{"formula": "fluorite CdF2", "sg": "Fm-3m", "xc": "revPBE", "remark": "of the electrons alone, at long wavelengths", "refractive index": 1.68, "double refraction": 0.000, "measured": "refractive index 1.56 (at 589 nm, 298 K)"}
{"formula": "CaCuP2O7", "sg": "P21/c", "case": "on the r2SCAN structure", "xc": "HSE06 hybrid DFT", "remark": "on the structure from r²SCAN, of the electrons alone, at long wavelengths", "refractive index": 1.68, "double refraction": 0.0587}
{"formula": "InBr", "sg": "Cmcm", "case": "on the r2SCAN+rVV10 structure", "xc": "r2SCAN with spin-orbit coupling", "remark": "by independent particles and with the shift to HSE06's gap, at long wavelengths", "refractive index": 2.72, "double refraction": 0.320}
{"formula": "samarium orthophosphate", "sg": "P2₁/c", "case": "r2SCAN+rVV10 optimized structure", "xc": "r2SCAN meta-GGA", "remark": "of the electrons alone, at long wavelengths", "refractive index": 1.82, "double refraction": 0.0657}